First-principles data

compound & symmetry & theory & mean distance from the Se site to its 2 nearest neighbours [Å] \\
\hline
CsVAs2Se7 & C2 & GGA-PBEsol & 2.451 \\
C18H12N2Se2 & C2 & r2SCAN+D3(BJ) & 1.843 \\
NSe & P21/c & rev-vdW-DF2 & 1.838 \\
C2N4O4Se3 & C2/c & r2SCAN+D3(BJ) & 1.782 \\